With DFT-PBEsol, we obtain for a neutral Va_Se center (site 2 of 3) in a sheet of HfSeTe (cell size N_atoms = 27) a density of states within about 0.4 eV of the Fermi level of 0.408 states/eV per atom.